Simulation summary

revPBE+D3(BJ) run on tetragonal ordered Sn0.5Si0.5O2 [I41/amd], (110)-oriented surface, 7.0 Å thin film (remark: doubtful: it includes the strain energy of another functional's geometry) finished: specific surface energy = 1.4 J/m²
GFN1-xTB (tight binding) run on monoclinic AlB4P5 [Cm] finished: theoretical largest Eg near the Fermi energy = 1.307 eV, theoretical energy gap between occupied and unoccupied states = 1.307 eV
vdW-DF-C09 run on hexagonal ordered W0.5Mo0.5SeTe [P-6m2], biaxially strained by +1.2% in the (0001) plane finished: theoretical largest Eg near the Fermi energy = 0.577 eV, theoretical energy gap between occupied and unoccupied states = 0.577 eV
r²SCAN+D3(BJ)-ATM run on tetragonal ordered SrZr0.5Ti0.5O3 [I4/m], neutral Zr-on-Sr antisite defect (Zr_Sr), supercell size: 40 atoms, reference: pure elements (remark: doubtful: it includes the strain energy of another functional's geometry) finished: energy of formation = 2.7 eV
r²SCANh run on tetragonal ordered InP0.6Sb0.4 [I-4m2], (100)-oriented surface, 8.7 Å thin film finished: theoretical Eg = 1.4 eV
AM05 run on trigonal Cd2ZnS2Se [P3m1], (11-20)-oriented surface, 4.1 Å thin film finished: specific surface energy = 0.3 J/m²
PBE+D3(BJ) run on SbTaS2Se2 [P-6m2], neutral S-on-Se antisite, 24-atom cell finished: avg. 1NN radial relaxation around the defect (+ outward, − inward) = -0.084 angstrom, maximum change in position of a host atom = 0.087 angstrom
HSE06@PBE run on trigonal Mg2ZnO3 [P-3m1] finished: theoretical Eg = 5.0 eV
DFT-PBE run on wurtzite indium mononitride [P63mc], (10-10)-oriented surface, 12.3 Å thin film (remark: doubtful: it includes the strain energy of another functional's geometry) finished: specific surface energy = 1.3 J/m²
DFT-PBEsol run on cubic ordered Zn0.5Cd0.5In2O4 [F-43m], neutral Cd self-interstitial (Cd_i), supercell size: 28 atoms, reference: pure elements (remark: doubtful) finished: energy of formation = 2.9 eV
DFT-PBEsol run on rhombohedral ordered Cd0.8Hg0.2S0.2Se0.8 [R3m], (11-20)-oriented surface, 8.6 Å thin film finished: ionization potential (IP) = 5.7 eV
DFT-PBE run on InAlAsSb [R3m], Ga substituting for In, 1 in 7 finished: lattice parameter along the a axis = 4.373 angstrom, lattice parameter c = 21.32 angstrom, mean dopant-site bond length (CN = 4) = 2.586 angstrom, volume change per atom = -1.471 %
SCAN run on triclinic InGaAlSb3 [P1], neutral vacancy on the In sublattice (V_In) (site 2 of 2), supercell size: 24 atoms, reference: pure elements (remark: doubtful: it includes the strain energy of another functional's geometry) finished: energy of formation = 2.5 eV
PBE+D3(BJ) run on InGaSe2 [R3m] finished: C13 = 12.56 GPa, C33 = 35.71 GPa, C44 = 10.48 GPa
DFT-PBEsol run on trigonal ordered Cd0.5Mg0.5Te [P3m1], (11-20)-oriented surface, 6.9 Å thin film finished: ionization potential (IP) = 5.6 eV
DFT-PBEsol run on auricupride (AuCu3), neutral vacancy on the Cu sublattice (V_Cu), 32-atom supercell finished: average DOS within approximately ±0.4 eV of the Fermi level = 0.288 states/eV per atom
HSE06@PBE run on monoclinic Ga3Se2S [Cm] finished: theoretical minimum direct band gap = 1.735 eV
DFT-r2SCAN run on AlN [Fm-3m] (remark: doubtful: it includes the strain energy of another functional's geometry) finished: ΔHf = -1.5 eV/atom [lab value: AlN (P63mc): formation enthalpy -318 kJ/mol (298.15 K)]
DFT-r2SCAN run on Ga2AlAs3 [P3m1], (11-20) surface, 8.1 Å film finished: theoretical Eg = 1.4 eV
DFT (LDA) run on zinc blende ZnS [F-43m], neutral Zn vacancy, 32-atom cell (remark: doubtful: the moment doesn't fit the electron count, so bands are partly filled on this k-mesh) finished: total spin moment per cell = 0.598 Bohr magnetons, largest atomic spin magnetic moment = 0.053 Bohr magnetons
DFT-r2SCAN run on trigonal NiAuSn2 [P-3m1], (11-20)-oriented surface, 6.3 Å thin film finished: WF = 4.4 eV
r²SCAN+rVV10 run on C49 TiSi2 [Cmcm], (001) surface, 8.9 Å film finished: WF = 4.6 eV [lab value: TiSi2 (Fddd): work function 3.95 eV]
DFT (LDA) run on BiSbS3, isolated sheet finished: theoretical Eg = 0.6 eV
DFT-PBEsol run on monoclinic ordered Ga0.75Al0.25P0.25As0.75 [Cm], (010)-oriented surface, 4.0 Å thin film finished: conduction band minimum below the vacuum level = 3.8 eV